Calculated properties

| crystal | symmetry | system | theory | remark | result |
|---|---|---|---|---|---|
| Ir | Fm-3m | in compression along [111], other stresses relaxed | r2SCAN | - | volume change (at 0.8% compressive strain) -0.5 %; volume change (at 2% compressive strain) -1.1 %; volume change (at 4% compressive strain) -2.2 %; volume change (at 6% compressive strain) -3.0 %; volume change (at 8% compressive strain) -3.7 % |
| amorphous In-Ga oxide (In:Ga = 1:1) | - | Ga atom (bonded to 4 O; 3.58 Å from the defect) at interstitial H (charge -1; as H on metal; nearest metals Ga at 1.5 Å, In at 1.9 Å, In at 3.1 Å, Ga at 3.2 Å and Ga at 3.2 Å) | HSE06 on r2SCAN geometries | such values missed their lab check; a learned potential made the glass; usually not the lowest form at this charge | quadrupole coupling C_Q of ⁷¹Ga 34.9 MHz |
| Hf0.5Zr0.5O2:Ti (Pca2₁, Ti on 12.5% of cation sites) | - | (001) film at 0% biaxial strain, one quasi-random Hf14Zr14Ti4O64 cell | r2SCAN+rVV10 | - | effective coordination number of O 3.3; mean bond length of O 2.113 Å |
| the reaction HCl* → Cl* + H* on Al/Sc-terminated Al3Sc(111) precovered with 8.6 Cl per nm² | - | 1.16 nm² cell | rev-vdW-DF2 | this method missed its lab check on clean surfaces' barriers | activation barrier from the adsorbed reactant 0.32 eV; reverse activation barrier from the separately adsorbed products 1.71 eV; energy of the transition state relative to the gas-phase reactant 0.14 eV |
| vacant N site near the interface of SiO2 on Si3N4 | - | 2.4 Å into the amorphous Si3N4 from interface 2, at a site bonded to 3 Si | r2SCAN | one site in one model; the same calculation in HSE06 missed its lab check | effective correlation energy U (charge 0) 0.50 eV |
| splitting of surface-bound TiF into adsorbed titanium and fluorine atoms on Al-terminated Al3Ti(110) | - | - | optB88-vdW//rev-vdW-DF2 | this method puts whole depositions too far uphill | reaction energy (each species adsorbed separately) 0.81 eV |
| SiI3N(C(CH3)(NCH3))(CH3)* → Me-amd* + SiI3* on Ni-terminated δ-Ni2Si(100) (b < a < c) | - | Me-amd: N,N'-dimethylacetamidinate | harmonic transition-state theory on r2SCAN+rVV10//rev-vdW-DF2 | the same calculation in rev-vdW-DF2 missed its lab check on barriers; the path may rise further; only an estimate, as no saddle converged; further bonds break past the saddle | log10 of the backward rate constant in s⁻¹ (300 °C, per site at unit coverages) -5.8; log10 of the reaction probability per collision from the gas (300 °C) 0.0 |
| amorphous oxide of In and Ga in the atomic ratio 1:5 | - | O atom (bonded to 2 In and 2 Ga; to 1 In and 2 Ga without the defect; 2.42 Å from the defect) at interstitial H (charge -1; as H on metal; nearest metals Ga at 1.7 Å, Ga at 1.8 Å, Ga at 2.3 Å, Ga at 2.8 Å and In at 3.3 Å) | r2SCAN | such values missed their lab check; a learned potential made the glass; usually not the lowest form at this charge | quadrupole coupling C_Q of ¹⁷O 3.07 MHz; field-gradient asymmetry η 0.82 |
| gaseous Sn(OH)(dmap) | - | name: (1-dimethylamino-2-propoxo)(hydroxo)tin | ωB97M-V//ωB97X-D3(BJ) | not checked against measurements | vertical ionization energy 8.29 eV; adiabatic ionization energy 7.84 eV |
| elementary step CH3C(C)CHC(CH2)CH2* + * → CH3C(C)CC(CH2)CH2* + H* on Ru(10-15) | - | - | harmonic transition-state theory on RPBE//rev-vdW-DF2 | - | log10 of the forward rate constant in s⁻¹ (200 °C) 6.1; log10 of the forward rate constant in s⁻¹ (300 °C) 7.4; log10 of the forward rate constant in s⁻¹ (400 °C) 8.4; log10 of the backward rate constant in s⁻¹ (300 °C, per site at unit coverages) 6.9 |
| clean (001)-oriented C54 TiSi2 surface | - | Si atom (bonded to 2 H and 2 N, and to Si of the surface) of intact adsorbed SiH2(NEt2)2, coverage 0.64 per nm² | r2SCAN ΔSCF on r2SCAN+rVV10 geometries | its lab check passed, but had no case like this; the thin slab distorts; the surface is metastable, as it has a lower form; partly dissociated, with a bond stretched by over 18% | core-level Si 2p3/2 binding energy (from the Fermi level, calibrated to one measured line) 100.09 eV; core-level Si 2p3/2 binding-energy shift (relative to the substrate's own line) 1.11 eV; initial-state part of the Si 2p3/2 shift (relative to the substrate's own line) 0.48 eV; final-state (screening) part of the Si 2p3/2 shift (relative to the substrate's own line) 0.63 eV |
| gaseous Si(NEt2)(OMe)2⁻ | - | singlet, anion of: (diethylamido)dimethoxosilicon | ωB97X-D3(BJ) | - | zero-point energy 6.071 eV |
| amorphous In-Ga-Zn-O (In:Ga:Zn = 3:1:1) | - | O atom (bonded to 1 In, 1 Ga and 1 Zn; to 2 In, 1 Ga and 1 Zn without the defect; 2.60 Å from the defect) at an O vacancy holding one H (charge +1; as H on metal; the missing O was bonded to 2 In and 2 Zn; nearest metals Zn at 1.8 Å, In at 2.2 Å, Zn at 2.6 Å, In at 3.1 Å and Ga at 3.1 Å) | LAK on r2SCAN geometries | such values missed their lab check; a learned potential made the glass | quadrupole coupling C_Q of ¹⁷O 4.66 MHz |
| wurtzite Al0.75Sc0.25N with Y on 8.33% of the cation sites | - | (0001) film at -2% biaxial strain, one quasi-random Al32Sc12Y4N48 cell, uniform polarization reversal through the layered hexagonal structure | LDA | not checked against measurements | switching barrier 374.8 meV per formula unit; energy of the reversed state relative to the start, with the dopants left in place 13.8 meV per formula unit |
| free pair of neutral copper and platinum atoms | - | lowest electronic state found, relative to the separate atoms | scalar-relativistic CCSD(T) | not checked against measurements; lacks spin-orbit coupling, which matters here; less sure, as one determinant describes the pair poorly | interaction energy (1.3 Å apart) 38.94 eV; interaction energy (1.4 Å apart) 23.58 eV |
| surface-bound CH3C(O)CHCCH2 on IrSi (011) in the b < a < c axis setting, Si-terminated | - | - | r2SCAN+rVV10//rev-vdW-DF2 | the same calculation in rev-vdW-DF2 missed its lab check on binding energies | harmonic free energy of adsorption at 10 Pa (200 °C) -1.72 eV; harmonic free energy of adsorption at 10 Pa (300 °C) -1.40 eV; harmonic free energy of adsorption at 10 Pa (400 °C) -1.08 eV |
| amorphous In-Ga-Zn oxide (In:Ga:Zn = 1:2:1) | - | O atom (bonded to 2 In, 1 Ga and 1 Zn; 2.85 Å from the defect) at interstitial H (charge -1; as H on metal; nearest metals Zn at 1.6 Å, In at 2.2 Å, Ga at 2.2 Å, Ga at 3.3 Å and Zn at 3.6 Å) | r2SCAN | not checked against measurements; a learned potential made the glass; usually not the lowest form at this charge; includes a lasting rearrangement of the glass; without the cell's charged background, about 0.2 eV higher per unit of positive charge; with the core hole its sign may differ | initial-state O 1s binding-energy shift (relative to its element's mean in the defect-free film) -0.24 eV; initial-state O 1s binding-energy shift (relative to the same atom without the defect) -0.19 eV |
| Ru_Cu in the outermost atomic layer of Cu(100) | - | - | r2SCAN+rVV10 on rescaled rev-vdW-DF2 geometries | the same calculation in rev-vdW-DF2 missed its lab check on pure metals | substitution energy (Ru taken from solid Ru, Cu returned to solid Cu) 1.75 eV; segregation energy (from the like site 5.4 Å deep, negative if this site is favored) 0.76 eV |
| gaseous [(CuBr)2]⁺ | - | doublet, cation of: copper monobromide dimer | ωB97X-D3(BJ) | - | zero-point energy 0.068 eV |
| the gas-phase dissociative ionization e⁻ + GeMe3(NCO) → GeMe3⁺ + NCO + 2 e⁻ | - | - | ωB97M-V//ωB97X-D3(BJ) | not checked against measurements | thermochemical threshold energy at 0 K 10.76 eV |
| alpha-quartz SiO2 | P3221 | B on Si's site next to interstitial F, charge -1, spin 1/2, about C1 symmetry, nucleus: B with 3 O at 1.36 to 1.37 Å, part of the defect, 3.24 Å from the atom with the most spin | HSE06 | in a test radical the isotropic part was over 25% off the all-electron value | isotropic ¹¹B hyperfine coupling a -0.09 MHz; axial ¹¹B hyperfine coupling b (A∥ = a + 2b) 0.51 MHz |
| P21/c monoclinic phase of ZrO2 with Co dopants at 9.38% of cation sites and charge-neutralizing O vacancies at 4.69% of sites | - | stress-free, one quasi-random Zr29Co3O61 cell | HSE06 | not checked against measurements | mean optical permittivity 4.41 |
| clean c-TaN(100) with a distorted structure | - | Si atom (in H4NSi2; bonded to 3 H and N) of reacted trisilylamine (split into SiH2 (on N and Ta), 3 × H (on Ta) and H4NSi2 (on N and Ta)), coverage 0.65 per nm² | r2SCAN on r2SCAN+rVV10 geometries | the thin slab distorts; the surface is metastable, as it has a lower form; other products may be lower | Bader charge of Si (ground state) 2.76 e; Bader charge of Si (with the core hole, counting its charge) 1.98 e; adsorbate's gain of Bader electrons with the core hole (which overstates the charge transfer) 0.60 |
| amorphous In-Ga oxide (In:Ga = 3:1) | - | In atom (neighbours O at 2.06, 2.26, 2.30, 2.37 and 2.40 Å; H at 1.73 Å; nearest metal Ga at 2.94 Å; 1.73 Å from the defect) at an O vacancy holding one H (charge +1; as H on metal; the missing O was bonded to 4 In; nearest metals In at 2.1 Å, In at 2.2 Å, In at 2.3 Å, In at 3.0 Å and Ga at 3.3 Å) | r2SCAN ΔSCF | not checked against measurements; a learned potential made the glass; without the cell's charged background, about 0.2 eV higher per unit of positive charge | core-level In 3d binding-energy shift (relative to its element's mean in the defect-free film) 0.40 eV |